[PBEsol] wz-Al0.75Sc0.25N with a cation-site Ga concentration of 16.7%, (0001) film at 0% biaxial strain, one quasi-random Al28Sc12Ga8N48 cell, single domain (remark: not checked against measurements): piezoelectric constant e33 = 2.09 C/m², piezoelectric constant e31 = -0.69 C/m², piezoelectric constant e15 = -0.29 C/m², piezoelectric constant e31,f of a clamped film = -1.77 C/m²
[PW6B95-D3(BJ)//ωB97X-D3(BJ)] gas-phase abstraction from Hf(CH3O)4 by atomic hydrogen to form Hf(CH3O)3(HCHO) and H2 (remark: the same calculation in ωB97M-V missed its lab check on activation energies): activation enthalpy at 298 K (from separated reactants, doublet path) = 10.7 kJ/mol
[r2SCAN] periclase (MgO), Mn_i center (remark: a lower state may be missing; the guest may have taken a host atom's site): unpaired electrons (charge +4) = 3, local moment on the Mn atom (charge +4, in its PAW sphere) = 2.77 μB
[ωB97M-V/SMD//B3LYP-D4 with no outer waters] [Zr(C2F3O2)(OH)3(H2O)2]⁰(aq), distorted octahedral, singlet, ligand bound by 1 carboxyl O; ligand, in any protonation state: trifluoroacetate: Wiberg bond order from Zr to the ligand's carboxyl O = 0.38, lowest Wiberg bond order from Zr to hydroxide = 0.88, highest Wiberg bond order from Zr to hydroxide = 0.89, lowest Wiberg bond order from Zr to water = 0.28, highest Wiberg bond order from Zr to water = 0.32
[r²SCAN+rVV10] a single Ir adatom on Ir(110)-(1×2), with missing rows (remark: this method missed its lab check on metal adatoms): adsorption energy from the free atom (negative if bound) = -6.811 eV
[r²SCAN+rVV10//rev-vdW-DF2] decomposition of surface-bound CH3CH2CH2CH3 to surface-bound CH3CH2CH2CH2 and hydrogen adatom on Mo(110) (remark: not checked against measurements): reaction energy (each species adsorbed separately) = -0.90 eV
[HSE06-D3(BJ)//r²SCAN+rVV10] Si0.5Ge0.5(100)-(2×1), with one F on each dimer atom, etch step (*Si)2(*SiF)GeF + HF(g) → (*Si)2GeF2 + *SiHF (HF breaking the Ge-Si dimer bond), at a site where one Ge atom starts bonded to F at 1.74, Si at 2.40, Si at 2.41, Si at 2.46 Å, 1.22 nm² cell (remark: not checked against measurements; one random arrangement of the alloy): adsorption energy before reaction (negative if bound) = -0.33 eV, reaction energy (from the separated reactants to the product) = -0.60 eV
[LAK on r²SCAN geometries] a-InGaZnO (In:Ga:Zn = 3:1:2), O atom (bonded to 2 In and 1 Ga; 3.05 Å from the defect) at an O vacancy holding two H (charge 0; as two H on metals; the missing O was bonded to 2 In and 1 Ga; nearest metals Ga at 1.8 Å, In at 2.1 Å, In at 2.4 Å, Ga at 3.4 Å and Zn at 3.5 Å) (remark: such values missed their lab check; a learned potential made the glass): quadrupole coupling C_Q of ¹⁷O = 4.67 MHz
[r²SCAN-D4//ωB97X-D3(BJ)] gas-phase dissociative electron attachment e⁻ + MeOCH2CH2OMe → CH3OCHCH2OCH3 + H⁻, parent molecule: 1,2-dimethoxyethane (remark: not checked against measurements): thermochemical threshold energy at 0 K = 3.07 eV
[optB88-vdW//r²SCAN+rVV10] bare Ru(0001), reaction AlEt3 → AlEt2* + Et* (AlEt3 = triethylaluminium) at a full inhibitor layer of (dimethylamino)trimethylsilane (bound by SiMe3(NMe2) → SiC5H14N* + ½ H2; 1.9 per nm²), 1.57 nm² cell (remark: not checked against measurements; the inhibitors move aside, over an unknown barrier; the top may be a constrained point on the way into the layer): transition-state energy (relative to the separated reactants) = -0.17 eV
[r²SCAN+rVV10 with spin–orbit coupling] adsorbed Bi atom (Bi_ad) on free-standing monolayer 1T-ZrSe2 (remark: such values missed their lab check): transition level above valence band (+2/+1) = -0.05 eV, transition level below conduction band (+2/+1) = 0.74 eV, transition level relative to the vacuum level (+2/+1) = -5.88 eV, transition level above valence band (+1/0) = 0.41 eV, transition level below conduction band (+1/0) = 0.28 eV, transition level relative to the vacuum level (+1/0) = -5.42 eV
[HSE06 on r²SCAN geometries] amorphous In-Ga oxide (In:Ga = 1:1), O atom (bonded to 3 In; to 3 In and 1 Ga without the defect; 3.36 Å from the defect) at an O vacancy (charge 0; the missing O was bonded to 1 In and 2 Ga; nearest metals Ga at 1.7 Å, Ga at 1.7 Å, In at 2.5 Å, In at 2.9 Å and Ga at 3.2 Å) (remark: such values missed their lab check; a learned potential made the glass): quadrupole coupling C_Q of ¹⁷O = 5.57 MHz
[PBEsol] LiPdAl2 in Fm-3m, No. 225, r2SCAN structure: ballistic conductance per area (across the (001) plane) = 0.675 ×10¹⁵ S/m², ballistic conductance per area (across the (110) plane) = 0.685 ×10¹⁵ S/m², ballistic conductance per area (across the (111) plane) = 0.727 ×10¹⁵ S/m²
[B2GP-PLYP-D3(BJ)//ωB97X-D3(BJ)] gas-phase dissociative ionization e⁻ + 4-ClC6H4NH2 → C6H6N⁺ (SMILES Nc1cc[c]cc1) + Cl + 2 e⁻, parent molecule: 4-chloroaniline (remark: this method's mean absolute error is over its lab check's limit): thermochemical threshold energy at 0 K = 11.83 eV
[r2SCAN] Si in Fd-3m, No. 227, ordered alloy with arsenic at a site fraction x = 1/8 on the silicon sublattice, neutral Si7As cell of symmetry P-43m, in shear on (111) along [11-2], other stresses relaxed: volume change (at 1.4% shear strain) = 0.0 %, volume change (at 3.5% shear strain) = 0.0 %, volume change (at 7% shear strain) = -0.1 %, volume change (at 10.5% shear strain) = -0.2 %, volume change (at 14% shear strain) = -0.5 %, volume change (at 17.5% shear strain) = -0.9 %
[PBE0-D3(BJ)//ωB97X-D3(BJ)] gas-phase DEA reaction SnO(OH) + e⁻ → Sn(OH)⁻ + O (remark: not checked against measurements): thermochemical threshold energy at 0 K = 2.61 eV